compound; space group; case; functional; lowest optical phonon frequency at Γ (imaginary shown as negative) [cm^-1]
MgHgSn2P4; I-4; +1.6% uniaxial strain along [001]; DFT (PBEsol); 50.60
Fe2Pt; No. 65; on the lattice of Fe2Co; DFT (PBEsol); -63.70